First-principles data

HfCp(NMe2)3 adsorbed on α-cristobalite SiO2(101) with 4.9 Si-CH3 per nm² (undissociated, 0.61 molecules/nm²) was studied in r²SCAN+rVV10, where its shortest nonbonded Hf···H distance between adsorbate Hf and surface H equals 3.30 Å, its maximum adsorption-induced Hf–C bond length change equals -0.041 Å and its maximum adsorption-induced Hf–N bond length change equals 0.012 Å.